Simulation summary

tetragonal tin silicide (Sn2Si3) (I-4m2) by DFT (LDA) => enthalpy of formation 0.1 eV atom⁻¹
monoclinic strontium molybdenum sulfide (SrMo2S6) (C2/m) by DFT (r2SCAN) => electron effective mass m* 0.48 mₑ